PbIr2S6 (P-31m)
functional: DFT-r2SCAN
volumetric mass density: 6.976 g/cm3
⟨dNN⟩: 2.400 Å
length of lattice vector a: 6.305 Å
length of lattice vector c: 5.421 Å
mean bond length between the Ir site and its 6 nearest neighbours: 2.348 Å

fcc Pt, uniaxial strain ε = -3.6% along [001]
functional: DFT-r2SCAN
volumetric mass density: 21.20 g/cm3
⟨dNN⟩: 2.763 Å
minimum first-shell distance around Pt: 2.763 Å
distance from platinum to the furthest atom in its first coordination sphere: 2.835 Å
average strain perpendicular to the loading direction: 1.672 %
experiment: unstrained Pt (cubic, Fm-3m): density 21.5 g/cm³ (298 K)

Cr4GaTe4Se4 (F-43m)
functional: DFT-PBEsol
volumetric mass density: 6.723 g/cm3
⟨dNN⟩: 2.404 Å
length of lattice vector a: 10.29 Å
mean bond length between the Cr site and its 3 nearest neighbours: 2.347 Å

Cu5V4O12 (No. 15)
functional: DFT-r2SCAN
volumetric mass density: 5.445 g/cm3
⟨dNN⟩: 1.882 Å
length of lattice vector a: 8.236 Å
b lattice parameter: 8.644 Å
length of lattice vector c: 12.90 Å
β (conventional cell): 108.6 degrees